Computed values

We ran r2SCAN meta-GGA on Al on Ga's site next to Al on Ga's site in wurtzite GaN (P63mc) and found that its lowest obtained energy ΔE$_{min}$ at 4.5 Å defect spacing and charge 0, measured from the closest-pair configuration is -0.01 eV.
We ran r2SCAN meta-GGA on the In$_{\mathrm{Zn}}$–Li$_{\mathrm{Zn}}$ pair in wurtzite ZnO (P6$_3$mc) and found that its lowest obtained energy ΔE$_{min}$ at 4.56 Å defect spacing and charge 0, measured from the closest-pair configuration is 0.18 eV.